Calculated properties

With PBE0-D3(BJ), we obtain for gaseous Ca(acac)2 (acac: acetylacetonato) a Ca-O internuclear separation (center-ligand) of 2.220 Å, a partial charge on the central Ca from IAO population analysis of 1.81 e and a Bader charge of the central Ca atom of 1.67 e.